La3NiAlS7 (P63, no. 173), P atom occupying a S lattice site (P_S) (site 3 of 3), 1 in every 28 substituted / r2SCAN+rVV10 (remark: not the ground state) / net μ_spin per cell: 9 μ_B / maximum local spin moment: 1.419 μ_B
Cu8Li3Zn3 (C2/m, no. 12) / SG4 / density of states within about 0.4 eV of the Fermi energy: 0.283 states/eV per atom
Mn2CuAs2O8 (P-1, no. 2) / HSE12 / hole eff. mass (directional harmonic avg.): 2.304 m0 / maximum local spin moment: 4.370 μ_B
ordered Si0.5Ge0.125Sn0.375 (Pmm2, no. 25), neutral Si vacancy defect (Vac_Si) (site 3 of 3), simulation box of 32 atoms / PBEsol / density of states within about 0.4 eV of the Fermi energy: 0.268 states/eV per atom